{"compound": "Ra2ZrTaO6", "space_group": "Fm-3m", "method": "r²SCAN", "shear modulus [GPa]": 98, "Young's modulus [GPa]": 246}
{"compound": "Cd3BeTe4", "space_group": "Pmn2_1", "method": "r2SCAN+rVV10", "shear modulus [GPa]": 18, "Young's modulus [GPa]": 47}
{"compound": "VIr4Zn3", "space_group": "Pmmn", "method": "r²SCAN", "shear modulus [GPa]": 101, "Young's modulus [GPa]": 266}
{"compound": "Cs2PbHf2O6", "space_group": "P2_1", "method": "r²SCAN", "shear modulus [GPa]": 25, "Young's modulus [GPa]": 66}
{"compound": "Ba2ZnSF4", "space_group": "Amm2", "method": "r²SCAN", "shear modulus [GPa]": 25, "Young's modulus [GPa]": 67}
{"compound": "Na2MgO2", "space_group": "Immm", "method": "r²SCAN", "shear modulus [GPa]": 32, "Young's modulus [GPa]": 81}
{"compound": "Y4TaN5", "space_group": "I4", "method": "r2SCAN+rVV10", "shear modulus [GPa]": 133, "Young's modulus [GPa]": 317}
{"compound": "aluminum antimonate", "space_group": "Cmmm", "method": "r²SCAN", "shear modulus [GPa]": 135, "Young's modulus [GPa]": 337}
{"compound": "CaHfZr2C2N2", "space_group": "R3m", "method": "r²SCAN", "shear modulus [GPa]": 155, "Young's modulus [GPa]": 371}
{"compound": "Mo2Ni3Si", "space_group": "P6_3/mmc", "method": "r²SCAN", "shear modulus [GPa]": 145, "Young's modulus [GPa]": 367}
{"compound": "AgS2", "space_group": "Pa-3", "method": "r2SCAN+rVV10", "shear modulus [GPa]": 23, "Young's modulus [GPa]": 62}
{"compound": "MoCd8As15", "space_group": "P1", "method": "r2SCAN+rVV10", "shear modulus [GPa]": 17, "Young's modulus [GPa]": 44}